We ran HSE06 on Al_Hf in ordered Hf0.5Zr0.5O2 in Pc, monoclinic (total magnetization (μB): 1 for q = 0, 0 for q = -1) (remark: the same atoms are lower as another defect; such barriers missed their lab check, and real ones can be far lower) and found that its Eb,n (classical, CC diagram, q = 0 before capture) is 1.74 eV.
We ran HSE06 on a nearest-neighbor Mg_Si–F_i pair in 4H-SiC (quasi-cubic Si site, spin moment 2 μB in charge state +1 and 1 μB in charge state 0) (remark: the spin is unsure; the carrier changes its orbital on the way; such barriers missed their lab check, and real ones can be far lower) and found that its classical h⁺ capture barrier (CCD curve crossing, q_initial = 0) is 0.03 eV and its non-radiative hole-capture barrier by Marcus theory, starting from charge state 0 is 0.01 eV.
When Ga on Si's site next to interstitial Mn in diamond cubic Si in Fd-3m (net spin 5 μB at charge +1 and 4 μB at charge 0) is calculated with HSE06 (remark: the carrier changes its orbital on the way; from an extrapolated curve; such barriers missed their lab check, and real ones can be far lower), the Eb,n (classical, CC diagram, q = +1 before capture) is 0.12 eV and the classical h⁺ capture barrier (CCD curve crossing, q_initial = 0) is 1.66 eV.
When a nearest-neighbor N_O–V_Ga pair in monoclinic Ga2O3 (with the Ga site 4-coordinated by O (⟨d⟩ = 1.84 Å) and the O site 3-coordinated by Ga (⟨d⟩ = 1.91 Å), net spin moment 1 μ_B at q = +3, 0 μ_B at q = +2, q = +2 metastable) is calculated with HSE06 (remark: one charge is never the lowest (negative U); the same atoms are lower as another defect; it has rearranged away from the named sites; the host also self-traps holes; such barriers missed their lab check, and real ones can be far lower), the classical h⁺ capture barrier (CCD curve crossing, q_initial = +2) is 0.00 eV and the non-radiative hole-capture barrier by Marcus theory, starting from charge state +2 is 0.00 eV.